Simulation summary

formula, symmetry, method, net spin moment [Bohr magnetons per atom]
AlSbO3, R-3, r2SCAN+rVV10, 0.00
AgCuTh2N2Se2, Pccm, HSE06 hybrid DFT, 0.00
ordered Hg0.8Cd0.2Te0.2Se0.8, I-4m2, r2SCAN+rVV10, 0.00
BaSc2TeSe3, Cmcm, r2SCAN meta-GGA, 0.00